Compound; Space group; Functional; G [GPa]; Elastic modulus (E) [GPa]
LiMgMn2GeAs; P4mm; r2SCAN; 38; 93